Task: estimate the r2SCAN result for the neutral Vac_Ru defect in Ru2Ge3 [P-4c2] (2a site (0, 0, 0.25), Ru-rich conditions).
Answer: formation energy before geometry optimization 3.22 eV and change in total magnetic moment 0.0 μB

Task: estimate the r2SCAN result for the neutral Vac_Mg defect in α-Mg3N2 (Mg-rich regime).
Answer: formation energy before geometry optimization 6.24 eV and change in total magnetic moment 2 μB

Task: estimate the r2SCAN result for the neutral Vac_Sr defect in SrCuSeF [P4/nmm] (Sr-rich regime).
Answer: formation energy before geometry optimization 6.19 eV and change in total magnetic moment 0.0 μB

Q: What does r²SCAN+rVV10 give for the neutral Vac_Mg defect in Cu2MgSiTe4 [I-42m] (Mg-rich regime)?
A: The formation energy before geometry optimization is 2.68 eV and the change in total magnetic moment is 0.0 μB.